Computed values

Q: What does the study of doping limits (r2SCAN+rVV10, against HSE06's band edges) give for Tl2In2SiS6 [I4/mcm, no. 140]?
A: The depth of the n-type pinning level below the bottom of the conduction band is 1.16 eV.

Task: estimate the the study of doping limits (r2SCAN+rVV10, against HSE06's band edges) result for Ga4SbAsP2 [I-4].
Answer: depth of the n-type pinning level below the bottom of the conduction band -0.17 eV and p-type Fermi level limit above E_v -0.76 eV

Task: estimate the the study of doping limits (r2SCAN, against HSE06's band edges) result for diamond (C).
Answer: depth of the n-type pinning level below the bottom of the conduction band -1.04 eV and p-type Fermi level limit above E_v -2.45 eV

Q: What does the study of doping limits (r2SCAN, against HSE06's band edges) give for LiTaO2 [P63/mmc, no. 194]?
A: The depth of the n-type pinning level below the bottom of the conduction band is 1.32 eV.